{"compound": "RhPdZn2", "space_group": "P4/mmm", "method": "r2SCAN meta-GGA", "total magnetic moment per atom [Bohr magnetons per atom]": 0.00}